Simulation summary

At the DFT-PBEsol level, HfFe6Ir (P4/mmm) (on the lattice of VFe6Ir) shows a nearest-neighbor distance averaged over all atoms of 2.463 Å and a mean bond length between the Hf site and its 8 nearest neighbours of 2.496 Å.

At the DFT (r2SCAN) level, CaCu₂O₃ (Pmmn, #59) (+1% biaxial strain in the (001) plane, other dimensions held) shows a nearest-neighbor distance averaged over all atoms of 1.930 Å, a minimum first-shell coordination distance d_min of O of 1.856 Å and a longest O–neighbour distance in the first coordination sphere of 2.060 Å.

At the DFT (r2SCAN) level, TiO₂ (P4₂/mnm, #136) (on the lattice of NbO2) shows a nearest-neighbor distance averaged over all atoms of 1.950 Å and a mean bond length between the Ti site and its 6 nearest neighbours of 2.029 Å.

At the hybrid DFT (HSE06) level, Cs₃RhClF₅ (Cm, #8) (on the lattice of Rb3RhClF5) shows a nearest-neighbor distance averaged over all atoms of 2.283 Å and an average distance from the Cs site to its first coordination shell of 2.945 Å.

According to DFT (r2SCAN), Na2Nb2SeS5 (Cm) (on the lattice of Ag2Nb2SeS5) has a nearest-neighbor distance averaged over all atoms of 2.527 Å and a mean bond length between the Na site and its 2 nearest neighbours of 2.557 Å.

According to DFT-PBEsol, MnNi5Fe2 (I4/mmm) (-3% biaxial strain in the (001) plane, other dimensions held) has a nearest-neighbor distance averaged over all atoms of 2.406 Å, a minimum first-shell coordination distance d_min of Ni of 2.406 Å and a longest Ni–neighbour distance in the first coordination sphere of 2.457 Å.

According to DFT (r2SCAN), IrGe4 (P3121) (-4.5% biaxial strain in the (0001) plane, other dimensions held) has a nearest-neighbor distance averaged over all atoms of 2.485 Å, a minimum first-shell coordination distance d_min of Ir of 2.469 Å and a longest Ir–neighbour distance in the first coordination sphere of 2.537 Å.

At the DFT (r2SCAN) level, Fe3Pb (P63/mmc) (on the lattice of Fe3Sn) shows a nearest-neighbor distance averaged over all atoms of 2.505 Å and a mean bond length between the Pb site and its 12 nearest neighbours of 2.775 Å.

According to DFT-PBEsol, KGeVCl₆ (C2, #5) (spins up-up-down-down) has a nearest-neighbor distance averaged over all atoms of 2.475 Å.

According to DFT (r2SCAN), Mg₃Au₂Zn (Cmmm, #65) (-3% uniaxial strain along [010], other dimensions held) has a nearest-neighbor distance averaged over all atoms of 2.766 Å, a minimum first-shell coordination distance d_min of Au of 2.733 Å and a longest Au–neighbour distance in the first coordination sphere of 3.432 Å.

At the hybrid DFT (HSE06) level, Ag3PS4 (Pmn21) (+4.5% shear strain between [001] and [010]) shows a nearest-neighbor distance averaged over all atoms of 2.235 Å, a minimum first-shell coordination distance d_min of P of 2.039 Å and a longest P–neighbour distance in the first coordination sphere of 2.057 Å.

At the DFT (r2SCAN) level, Sb₂InSn (P4/mmm, #123) (-3% biaxial strain in the (001) plane, other dimensions held) shows a nearest-neighbor distance averaged over all atoms of 2.959 Å, a minimum first-shell coordination distance d_min of In of 2.959 Å and a longest In–neighbour distance in the first coordination sphere of 3.064 Å.